NiSc7Br12 [R-3], (10-10) surface, ending in Br over Br, Br, Sc, Br, Sc, Br, ScBr and NiSc | r²SCAN+rVV10 | surface energy: 0.32 J/m^2
tetragonal perovskite HfO3Sr, hafnium vacancy, at the chemical potential limit most favorable to the defect | r²SCAN with HSE06 band edges (remark: The perfect crystal gains by a distortion that a defect or a carrier set off in another calculation, so it is probably unstable at 0 K, and these numbers are for the undistorted form) | formation energy ΔEf with the Fermi level at the center of the bandgap: 1.64 eV
triclinic C22H24O16Sm2 [P-1] | r²SCAN+rVV10 | cell volume per atom: 9.7 Å3/atom
tetragonal H6LiN3Na2 [P42/m], magnesium at the sodium position, Wyck. 2f, x/a = 0.5, y/b = 0.5, z/c = 0.25 | hybrid DFT (HSE06) | charge-state transition level (+/0) referenced to the VBM: 3.96 eV | charge-state transition level (+/0) under the CBM: 0.03 eV
(1 0 1) tetragonal Cu2O4Sr surface [I41/a], terminated by half a plane of Cu, with Sr beneath, from the bulk band edges | hybrid DFT (HSE06) | E_vac − E_VBM: 5.53 eV
monoclinic Bi3InSe8Sn2 [C2/m], tin vacancy | r²SCAN+rVV10 with HSE06 band edges (remark: further charges may be stable) | charge-state transition level (2+/2-) referenced to the VBM: 0.20 eV | charge-state transition level (2+/2-) under the CBM: 0.45 eV
triclinic P4Pr3Rb3S16 [P-1], zirconium at the praseodymium position, 2i, frac. coords. 0.27 0.98 0.53, growth conditions minimizing the defect's E_form | r²SCAN+rVV10 with HSE06 band edges | defect formation energy at the valence band maximum (q = +1): -1.17 eV | defect formation energy at the valence band maximum (q = 0): 0.92 eV | defect formation energy at the valence band maximum (q = -1): 3.99 eV
Ge3TeSe2 [P3m1], F on Se's site, site 1c at 2/3 1/3 0.12 | r²SCAN+rVV10 with HSE06 band edges (remark: further charges may be stable) | charge-state transition level (+/-) referenced to the VBM: 0.53 eV | charge-state transition level (+/-) under the CBM: 0.16 eV
hexagonal SSeW [P-6m2], fluorine at the sulfur position | r²SCAN+rVV10 with HSE06 band edges | emission linewidth at 300 K for electron capture by the +1 charge state: 0.36 eV
monoclinic AgLa2OP2 [C2/m], fluorine at the oxygen position | hybrid DFT (HSE06) (remark: further charges may be stable) | charge-state transition level (+/0) referenced to the VBM: 0.58 eV | charge-state transition level (+/0) under the CBM: 0.00 eV
fresnoite (Ba2O8Si2Ti) | DFT (r2SCAN) | computed VBM–CBM gap: 4.39 eV
kiddcreekite (Cu6S8SnW), niobium at the tungsten position | r²SCAN with HSE06 band edges | charge-state transition level (0/-) referenced to the VBM: 0.22 eV | charge-state transition level (0/-) under the CBM: 1.38 eV
triclinic HfO8Ti3 [P-1], aluminum at the hafnium position | r²SCAN with HSE06 band edges | charge-state transition level (+/-) referenced to the VBM: 1.20 eV | charge-state transition level (+/-) under the CBM: 2.86 eV
(2 2 1) cubic perovskite O3RuSr surface, SrO-terminated, with RuO2 beneath | DFT (r2SCAN) | work function: 2.99 eV; vs observed: O3RuSr (Pnma): work function = 5.3 eV (approximate value)
(2 0 -1) alpha-Ga4GeO8 surface [C2/m], O-terminated, with Ga beneath, from the bulk band edges | DFT (r2SCAN) | E_vac − E_VBM: 9.17 eV
tetragonal N2TiZr [P4/mmm], neutral nitrogen vacancy, 1b lattice site, (x, y, z) = (0, 0, 0.5), N-rich chemical potential limit | DFT (r2SCAN) | unrelaxed E_form: 3.25 eV | change in total magnetization: 0.0 μB
orthorhombic Pd3Se8Ta2 [Pbam], tungsten at the tantalum position | hybrid DFT (HSE06) | charge-state transition level (+/0) referenced to the VBM: 0.91 eV | charge-state transition level (+/0) under the CBM: 0.33 eV
monoclinic Ca3HfN6Zr2 [C2/m], lithium at the calcium position, Wyckoff position 2a (0, 0, 0) | hybrid DFT (HSE06) | charge-state transition level (0/-) referenced to the VBM: 0.00 eV | charge-state transition level (0/-) under the CBM: 1.41 eV
tetragonal AsIn2P [I-42d] | r²SCAN+rVV10 | ΔHf: -0.35 eV atom⁻¹
monoclinic HfO4Zr [Pc], oxygen divacancy, compositionally ordered alloy | hybrid DFT (HSE06) | metastable charge-state transition level (-/2-) referenced to the VBM: 4.91 eV | metastable charge-state transition level (-/2-) under the CBM: 0.67 eV | metastable charge-state transition level (2-/3-) referenced to the VBM: 5.34 eV | metastable charge-state transition level (2-/3-) under the CBM: 0.24 eV | metastable charge-state transition level (3-/4-) referenced to the VBM: 5.19 eV | metastable charge-state transition level (3-/4-) under the CBM: 0.39 eV
(1 0 1) tetragonal Pd5SeZn surface [P4/mmm], Pd-terminated, with Pd and Pd beneath | DFT (r2SCAN) | work function: 4.45 eV
(0 0 1) monoclinic Ca4Pd4Si3 surface [C2/c], terminated by half a plane of Si, with CaPd beneath | DFT (r2SCAN) | work function: 3.21 eV
monoclinic HfO2 [P21/c], complex formed by magnesium at the hafnium position and aluminum at the hafnium position | hybrid DFT (HSE06) | binding energy for Fermi energy at mid-gap (positive = bound): -0.18 eV | binding energy for Fermi energy at the conduction band edge (positive = bound): -0.18 eV
La4N2Se3 [C2/c], (110) surface, ending in Se over La, from the bulk band edges | hybrid DFT (HSE06) | E_vac − E_VBM: 5.35 eV
(1 0 1) tetragonal Ag6GeO8S surface [I41/amd], terminated by half a plane of Ag2O2, with 2 O beneath | DFT (r2SCAN) | surface energy: 0.49 J/m^2
CdInAsS [R3m], As vacancy | hybrid DFT (HSE06) (remark: further charges may be stable) | charge-state transition level (3+/+) referenced to the VBM: 0.10 eV | charge-state transition level (3+/+) under the CBM: 0.82 eV | charge-state transition level (+/0) referenced to the VBM: 0.83 eV | charge-state transition level (+/0) under the CBM: 0.09 eV | charge-state transition level (0/-) referenced to the VBM: 0.87 eV | charge-state transition level (0/-) under the CBM: 0.05 eV
YPd2In [Fm-3m], neutral In vacancy, In-rich | DFT (r2SCAN) (remark: ends as Pd on In's site beside a vacancy of Pd) | energy of formation: 1.52 eV
tetragonal AgIn3P2Te2 [P-4m2], electron trapped by its own lattice distortion | r²SCAN+rVV10 (remark: no self-trapped carrier was found) | trapping energy E_trap: 0.00 eV
tetragonal Ag2CaO4 [I41/a], neodymium at the calcium position, host decomposition products as atomic reservoirs | r²SCAN with HSE06 band edges (remark: further charges may be stable) | defect formation energy at the valence band maximum (q = +1): -2.17 eV
cubic Au3Bi4Y3 [I-43d], gold vacancy, at the chemical potential limit most favorable to the defect | r²SCAN+rVV10 with HSE06 band edges | formation energy ΔEf with the Fermi level at the center of the bandgap: 0.56 eV
Ba3Si2B6O16 [P-1], B vacancy, site 2i at 0.48 0.09 0.25 | r²SCAN with HSE06 band edges (remark: further charges may be stable) | ZPL position for electron capture by a center of charge -2: 4.50 eV | E_rel (e⁻ capture at q = -2): 1.31 eV | ⟨ħω⟩ (e⁻ capture, initial q = -2): 89 meV | classical NMP barrier (e⁻ capture, initial charge state -2): 1.93 eV | emission peak energy for radiative electron capture in charge state -2: 3.18 eV | emission linewidth at 300 K for electron capture by the -2 charge state: 0.83 eV
cubic As4Ga3In [P-43m], vanadium at the gallium position, at the chemical potential limit most favorable to the defect | r²SCAN+rVV10 with HSE06 band edges | defect formation energy at the valence band maximum (q = +2): 2.15 eV | defect formation energy at the valence band maximum (q = +1): 1.49 eV | defect formation energy at the valence band maximum (q = 0): 1.32 eV | defect formation energy at the valence band maximum (q = -1): 2.43 eV